First-principles data

WC run on B2 GaCo (Pm-3m), (110) surface, 4.1 Å film finished: work function = 4.73 eV
DFT (PBEsol) run on silicon carbide (SiC) (R3m, No. 160), (11-20) face, 4.6 Å slab finished: work function = 5.08 eV [experimental value: SiC (hexagonal (listed as wurtzite), P63mc): work function = 4.4 eV]